Computed values

[r²SCAN+D4] NbSe₂Br₂ in #12: net magnetic moment μ = 0.00 μB per atom
[r²SCAN with spin-orbit coupling] YAcPdSe₂S in #63: r2SCAN+SOC band gap = 0.79 eV
[r2SCAN meta-GGA] lithium magnesium germanate in #31: net magnetic moment μ = 0.00 μB per atom
[PBE force theorem, Monte Carlo] CrVBr₄ in #15, transition: Néel: Néel temperature from the magnetic force theorem = 130 K
[RPBE] Pb₂HfTiO₆ in #160, compare: mixture: bandgap computed using the RPBE functional = 2.80 eV
[DFT (PBE)] Na3Mn2Sn2S8 in P2: E_form = -0.69 eV atom⁻¹
[r2SCAN meta-GGA] RhAsSe in #198: net magnetic moment μ = 0.00 μB per atom
[r2SCAN meta-GGA] ZrHgZn in P63/mmc (remark: the magnetic order is undecided): net magnetic moment μ = 0.10 μB per atom